DFT results

r2SCAN run on TiSi2 (titanium disilicide) [No. 70], freestanding 1.24 nm (111) film, with a the shortest axis and c the longest, 20 atomic layers, both faces Si-terminated and cut 0.28 Å above the next Si layer, with 4.4 Cl atoms/nm² adsorbed in an ordered layer on the top face, 300 K, current along [1-10] (remark: not checked against measurements; for the clean film: partly reconstructed from the ideal cut) finished: fraction of the adsorbate-free film's ballistic conductance along the same lattice direction = 0.913